Calculated properties

Crystal  System  Functional  Remark  Result
O vacancy with added N near the amorphous SiO2/amorphous InGaZnO4 interface  distance from interface 1 into the amorphous SiO2: 5.6 Å  DFT-HSE06  one site in one model; a metastable level; the passivant doesn't stay bonded at the defect; includes a wider rearrangement of the stack; an unsure charge correction; this method missed its lab check  transition level above valence band of amorphous InGaZnO4 (+4/+3) 0.24 eV
interstitial N near the interface of amorphous Al2O3 on amorphous InGaZnO4  1.1 Å into the amorphous InGaZnO4 from interface 1, bonded to 1 Ga + 2 O at charge +3, bonded to 1 Al + 1 Ga + 1 O + 1 Zn at charge -1  TASK  one site in one model; the glass itself may hold the carrier; not converged with the cell's size; the same calculation in HSE06 missed its lab check  transition level above valence band of amorphous InGaZnO4 (+3/+1) 0.85 eV